Calculated properties

Ba2MgSeO6 in Fm-3m by PET-OMAD-S (machine-learned potential) (remark: without LO-TO splitting) -> maximum zone-center phonon frequency (no LO-TO splitting) 671 cm⁻¹
Li4CdN2 in R-3m by PBEsol (remark: without LO-TO splitting) -> maximum zone-center phonon frequency (no LO-TO splitting) 628 cm⁻¹
SrHfP2O8 in P-3 by SevenNet-l3i5 (machine-learned potential) (remark: without LO-TO splitting) -> maximum zone-center phonon frequency (no LO-TO splitting) 1146 cm⁻¹
Cu3VSSe3 in R3m by r2SCAN (remark: without LO-TO splitting) -> maximum zone-center phonon frequency (no LO-TO splitting) 429 cm⁻¹